With MACE-MPA-0+D3(BJ) (machine-learned potential), we obtain for a neutral S-on-Te antisite defect in Hf3S2Se2Te2 in C2 (27-atom supercell, elemental reference states) a defect formation energy of -1.3 eV.
With DFT (PBEsol), we obtain for InSbS in Cm a mean electron mass of 0.18 electron masses.
Calculations on a neutral missing N atom in chalcopyrite zinc germanium nitride (32-atom supercell, elemental reference states) with DFT (PBEsol) yield a defect formation energy of 2.9 eV.
With r2SCAN meta-GGA, we obtain for the (110) surface of MgPdAuZn in F-43m (6.6 Å film) a surface energy of 1.1 J/m².
Calculations on CuAg3N4C4O4 in P-1 with rev-vdW-DF2 (remark: doubtful: the cell and its end members may not have kept one structure) yield an energy of mixing from AgNCO and CuNCO in the Cmcm structure of -1.948 meV/atom.
With DFT (PBEsol), we obtain for the (100) facet of Pd8AuZn2 in C2/m (d_slab = 13.1 Å) a surface energy of 1.8 J/m².
With HSE06 hybrid DFT, we obtain for the (110) facet of CaMgGa2 in Fm-3m (d_slab = 9.8 Å) a theoretical band gap of 0.0 eV.
With rVV10, we obtain for U3Pd3Sb4 in I-43d a largest spin moment on one atom of 1.925 μB.
In the lab, undoped LiTaO3 (R3c) shows a band gap of 4.8 eV. With r2SCAN+rVV10, we obtain for Li-site Ni in ferroelectric lithium tantalate in R3c (1 of 8 replaced) (remark: doubtful: the moment doesn't fit the electron count, so bands are partly filled on this k-mesh) a theoretical widest gap near the Fermi level of 2.396 eV and a theoretical gap between filled and empty levels of 0.000 eV.
With r2SCAN meta-GGA, we obtain for Te-site P (site 1 of 3) in La2SbTe3 in P4/nmm (4.17% P doping) a density of states within about 0.4 eV of the Fermi level of 0.187 states/eV per atom.
Calculations on the (001) facet of Fe5Ni6Ge in Immm (d_slab = 5.2 Å) with HSE06 hybrid DFT (remark: doubtful) yield a work function of 4.4 eV.
Calculations on a sheet of Bi2SSe2 in R3m (1 layer) with optB86b-vdW yield a theoretical smallest direct gap of 1.450 eV.